1. AlGa2As3 (space group Imm2, orthorhombic), biaxial ε_∥ = -2%, (001) plane: PET-OMAD-S+D3(BJ) (machine-learned potential) (remark: without LO-TO splitting) ω_max(Γ) 375 cm-1
2. MoW3Se8 (space group P-6m2, hexagonal): PBE+D3(BJ) a-axis length 3.280 Å, unit-cell edge length c 25.55 Å, ρ_calc 8.924 g/cm^3, average nearest-neighbour interatomic distance 2.534 Å, min. Se–1NN distance 2.528 Å, largest Se–ligand distance in the first coordination shell 2.536 Å
3. NiCo3Fe4 (space group Cmmm, orthorhombic): MEAM (force field) Hill shear modulus 70.24 GPa, Young's modulus (Voigt–Reuss–Hill average) 189.3 GPa, ν_H 0.348, longitudinal sound speed in the polycrystalline material 6.056 km/s, aggregate shear-wave velocity V_S 2.925 km/s, Debye temperature Θ_D from the average sound velocity 432.4 K
4. TiZrSe4, two-dimensional crystal, biaxially strained in plane by +2%: RPBE EA 5.3 eV
5. In2GaN3 (space group P3m1): PET-MAD-S 1.6 (machine-learned potential) Hill shear modulus 64.06 GPa, Young's modulus (Voigt–Reuss–Hill average) 168.2 GPa, elastic tensor component C11 249.6 GPa, elastic tensor component C12 102.3 GPa, elastic tensor component C13 84.89 GPa, elastic tensor component C33 304.5 GPa
6. AlBAs2 (space group Amm2, orthorhombic): rVV10 hole effective mass (harmonic mean over directions) 0.714 m₀
7. Pt6MoNb (space group P-6m2, hexagonal), uniaxial [0001] strain of -1%: PET-OMat-S (machine-learned potential) E_strained − E_unstrained 1.538 meV/atom, uniaxial stress (tension positive) -3.145 GPa
8. In4CdZnSe8 (space group C2, monoclinic), uniaxial [001] strain of -0.5%: LDA hole effective mass (harmonic mean over directions) 0.245 m₀
9. Ti2IrPdSi4 (space group Pm), +1.5% uniaxial strain along [010]: r²SCAN density of states within about 0.2 eV of the Fermi energy 0.470 states/eV per atom, E_strained − E_unstrained 1.091 meV/atom, uniaxial stress (tension positive) 1.718 GPa
10. NbTaC2 (space group P-6, hexagonal), biaxial ε_∥ = +1.6%, (0001) plane: r²SCAN a-axis length 5.391 Å, unit-cell edge length c 5.923 Å, ρ_calc 9.955 g/cm^3, average nearest-neighbour interatomic distance 2.177 Å, min. Ta–1NN distance 2.200 Å, largest Ta–ligand distance in the first coordination shell 2.227 Å
11. SnGeSi4O12 (space group C2, monoclinic): revPBE+D3 theoretical direct gap E_g,dir 3.790 eV
12. NaHSn2O5 (space group Cm): PBEsol theoretical band gap 0.0 eV